## single adsorbed Ru atom at a B step on Ru(0001) with a triangular microfacet and an ordered In in every third edge site
transition-state theory on RPBE with PBEsol's prefactor results
remark: the same calculation in r2SCAN+rVV10 missed its lab check on barriers; the adatom is metastable, as it's lower once it enters or rearranges the surface; functionals disagree on its spin; the added element's arrangement is assumed
per-path rate constant for hopping along the foot of the step at 25 °C: 7e-06 s⁻¹
per-path rate constant for hopping along the foot of the step at 100 °C: 0.022 s⁻¹
per-path rate constant for hopping along the foot of the step at 250 °C: 220 s⁻¹
per-path rate constant for hopping along the foot of the step at 400 °C: 35000 s⁻¹

## isolated osmium adatom at an A step on Os(0001)
transition-state theory on r2SCAN+rVV10 results
remark: this method missed its lab check on barriers
per-path rate constant for hopping along the foot of the step at 25 °C: 3.7e-16 s⁻¹
per-path rate constant for hopping along the foot of the step at 100 °C: 1.8e-10 s⁻¹
per-path rate constant for hopping along the foot of the step at 250 °C: 0.00051 s⁻¹
per-path rate constant for hopping along the foot of the step at 400 °C: 2.0 s⁻¹

## single Mo adatom at a close-packed Mo(110) step with Sn occupying half of the edge sites in alternation
transition-state theory on RPBE with r2SCAN+rVV10's prefactor results
remark: the same calculation in r2SCAN+rVV10 missed its lab check on barriers; the adatom is metastable, as it's lower once it enters or rearranges the surface; the added element's arrangement is assumed
per-path rate constant for hopping along the foot of the step at 25 °C: 0.26 s⁻¹
per-path rate constant for hopping along the foot of the step at 100 °C: 100 s⁻¹
per-path rate constant for hopping along the foot of the step at 250 °C: 89000 s⁻¹
per-path rate constant for hopping along the foot of the step at 400 °C: 3.9e+06 s⁻¹

## single Cu adatom at a B step (with a triangular microfacet) of fcc Co(111)
transition-state theory on r2SCAN+rVV10 with RPBE's prefactor results
remark: this method missed its lab check on barriers
per-path rate constant for hopping along the foot of the step at 25 °C: 7.1e+07 s⁻¹
per-path rate constant for hopping along the foot of the step at 100 °C: 5.4e+08 s⁻¹
per-path rate constant for hopping along the foot of the step at 250 °C: 5.5e+09 s⁻¹
per-path rate constant for hopping along the foot of the step at 400 °C: 2e+10 s⁻¹

## single Ir adatom at an A-type step on Ir(111) with Mn in every other edge site
transition-state theory on PBEsol results
remark: the same calculation in r2SCAN+rVV10 missed its lab check on barriers; the adatom is metastable, as it's lower once it enters or rearranges the surface; the added element's arrangement is assumed
per-path rate constant for hopping along the foot of the step at 25 °C: 1.6e-12 s⁻¹
per-path rate constant for hopping along the foot of the step at 100 °C: 1.4e-07 s⁻¹
per-path rate constant for hopping along the foot of the step at 250 °C: 0.054 s⁻¹
per-path rate constant for hopping along the foot of the step at 400 °C: 69 s⁻¹

## a single Rh adatom at an A step (with a square microfacet), with Ag in every second site of its edge, of Rh(111)
transition-state theory on PBEsol results
remark: the same calculation in r2SCAN+rVV10 missed its lab check on barriers; the adatom is metastable, as it's lower once it enters or rearranges the surface; the added element's arrangement is assumed
per-path rate constant for hopping along the foot of the step at 25 °C: 0.12 s⁻¹
per-path rate constant for hopping along the foot of the step at 100 °C: 63 s⁻¹
per-path rate constant for hopping along the foot of the step at 250 °C: 77000 s⁻¹
per-path rate constant for hopping along the foot of the step at 400 °C: 4e+06 s⁻¹

## lone Cu adatom on stepped Au(111) at the B step (triangular microfacet)
transition-state theory on RPBE with r2SCAN+rVV10's prefactor results
remark: the same calculation in r2SCAN+rVV10 missed its lab check on barriers
per-path rate constant for hopping along the foot of the step at 25 °C: 2.3e+09 s⁻¹
per-path rate constant for hopping along the foot of the step at 100 °C: 9.2e+09 s⁻¹
per-path rate constant for hopping along the foot of the step at 250 °C: 4.4e+10 s⁻¹
per-path rate constant for hopping along the foot of the step at 400 °C: 1.1e+11 s⁻¹

## isolated copper adatom at an A step on Cu(111)
transition-state theory on PBEsol with r2SCAN+rVV10's prefactor results
remark: the same calculation in r2SCAN+rVV10 missed its lab check on barriers
per-path rate constant for hopping along the foot of the step at 25 °C: 4e+06 s⁻¹
per-path rate constant for hopping along the foot of the step at 100 °C: 6.4e+07 s⁻¹
per-path rate constant for hopping along the foot of the step at 250 °C: 1.5e+09 s⁻¹
per-path rate constant for hopping along the foot of the step at 400 °C: 8.8e+09 s⁻¹

## isolated Cu adatom at the A step of stepped Pt(111) (square microfacet)
transition-state theory on RPBE with PBEsol's prefactor results
remark: the same calculation in r2SCAN+rVV10 missed its lab check on barriers
per-path rate constant for hopping along the foot of the step at 25 °C: 5600 s⁻¹
per-path rate constant for hopping along the foot of the step at 100 °C: 370000 s⁻¹
per-path rate constant for hopping along the foot of the step at 250 °C: 4.4e+07 s⁻¹
per-path rate constant for hopping along the foot of the step at 400 °C: 6.2e+08 s⁻¹